Simulation summary

1. Ba3MnSb2O9 [C2/c]: r2SCAN+U magnetisation μ₀M with spins free to rotate 0.00 T, energy of the FM state above the lowest magnetic order (collinear or noncollinear) 14 meV per magnetic atom